Calculated properties

Within r2SCAN, intermetallic Pd₆CuBi (P4/mmm, #123) is found to have a closest Pd–Cu contact distance of 2.70 Å, a Pd–Pd nearest-neighbor distance of 2.70 Å and a closest Pd–Bi contact distance of 2.85 Å.
Within r2SCAN, CsCl-type IrGa (Pm3̄m, #221) is found to have a closest Ir–Ga contact distance of 2.62 Å.
Zr2Ga3 (Fdd2) was studied in r2SCAN, where its Ga–Ga nearest-neighbor distance equals 2.59 Å and its closest Zr–Ga contact distance equals 2.83 Å.
RbAsBrF₃ (P1̄, #2) was studied in r2SCAN, where its closest As–F contact distance equals 1.76 Å, its closest Rb–F contact distance equals 2.90 Å and its closest As–Br contact distance equals 3.00 Å.
Within r2SCAN, HfNiP (P-6m2) is found to have a closest Ni–P contact distance of 2.15 Å and a closest Hf–Ni contact distance of 2.80 Å.
Within r2SCAN+rVV10, the silver gallium telluride Ag₄GaTe₅ (I4/m, #87) is found to have a closest Ga–Te contact distance of 2.81 Å and a closest Ag–Te contact distance of 2.85 Å.
the strontium nickel titanium oxide Sr₂NiTiO₆ (Fm3̄m, #225) was studied in r2SCAN+U, where its closest Ni–O contact distance equals 1.88 Å, its closest Ti–O contact distance equals 1.95 Å and its closest Sr–O contact distance equals 2.70 Å.
the potassium titanium sulfide K₃TiS₃ (C2/m, #12) was studied in r2SCAN+rVV10, where its closest Ti–S contact distance equals 2.30 Å and its closest K–S contact distance equals 2.99 Å.
Hf₂ZrCoCu₂Al₃ (Amm2, #38) was studied in r2SCAN, where its closest Cu–Al contact distance equals 2.48 Å, its closest Co–Al contact distance equals 2.52 Å, its closest Hf–Co contact distance equals 2.60 Å and its closest Zr–Co contact distance equals 2.64 Å.
Mg3Ag2Ga3 (Cmcm) was studied in r2SCAN, where its Ga–Ga nearest-neighbor distance equals 2.50 Å, its closest Ag–Ga contact distance equals 2.57 Å and its closest Mg–Ga contact distance equals 2.81 Å.
C14H15FeNO2 (P21) was studied in r2SCAN+rVV10, where its closest H–O contact distance equals 0.99 Å, its closest H–C contact distance equals 1.08 Å, its closest N–C contact distance equals 1.28 Å, its closest C–O contact distance equals 1.35 Å, its C–C nearest-neighbor distance equals 1.42 Å and its closest Fe–C contact distance equals 2.02 Å.
Within r2SCAN+U, the sodium vanadium fluoride Na₂V₃F₈ (C2/m, #12) is found to have a closest V–F contact distance of 2.05 Å and a closest Na–F contact distance of 2.24 Å.
intermetallic LaMg₃Ga₂ (Immm, #71) was studied in r2SCAN, where its Ga–Ga nearest-neighbor distance equals 2.50 Å, its closest Mg–Ga contact distance equals 2.72 Å and its closest La–Ga contact distance equals 3.24 Å.
the rubidium potassium gold phosphide RbKAuP (P2₁/m, #11) was studied in r2SCAN+rVV10, where its closest Au–P contact distance equals 2.40 Å, its closest K–P contact distance equals 3.30 Å and its closest Rb–K contact distance equals 3.40 Å.
Within r2SCAN+rVV10, intermetallic BaPtBi₃ (Pmn2₁, #31) is found to have a closest Pt–Bi contact distance of 2.70 Å and a closest Ba–Pt contact distance of 3.40 Å.
ScNi2Ge (Cmcm) was studied in r2SCAN, where its closest Ni–Ge contact distance equals 2.38 Å and its closest Sc–Ge contact distance equals 2.70 Å.
Within r2SCAN, the strontium zinc germanide Sr₂ZnGe₃ (P6₃/mmc, #194) is found to have a closest Zn–Ge contact distance of 2.46 Å, a Ge–Ge nearest-neighbor distance of 2.64 Å and a closest Sr–Ge contact distance of 3.18 Å.
YSbS (I4/mmm) was studied in r2SCAN, where its closest Y–S contact distance equals 2.74 Å and its Sb–Sb nearest-neighbor distance equals 2.87 Å.
Within r2SCAN+rVV10, VSiTe3 (P-1) is found to have a Si–Si nearest-neighbor distance of 2.28 Å, a closest Si–Te contact distance of 2.50 Å and a closest V–Te contact distance of 2.75 Å.
intermetallic ScTiPd₄Al₂ (P4/mmm, #123) was studied in r2SCAN, where its closest Pd–Al contact distance equals 2.67 Å, its closest Ti–Pd contact distance equals 2.67 Å and its closest Sc–Pd contact distance equals 2.76 Å.
Within r2SCAN, La₆CO₅ (C2/m, #12) is found to have a closest La–O contact distance of 2.55 Å and a closest La–C contact distance of 2.60 Å.
Within r2SCAN, Zr8CO3 (C2/m) is found to have a closest Zr–C contact distance of 2.29 Å and a closest Zr–O contact distance of 2.32 Å.
Within r2SCAN, the magnesium nickel silicide MgNi₃Si₂ (P6₃/mmc, #194) is found to have a closest Ni–Si contact distance of 2.28 Å and a closest Mg–Ni contact distance of 2.68 Å.
the potassium silver plutonium oxide K₄AgPu₃O₁₂ (C2/m, #12) was studied in r2SCAN+U, where its closest Pu–O contact distance equals 1.86 Å, its closest Ag–O contact distance equals 2.39 Å and its closest K–O contact distance equals 2.93 Å.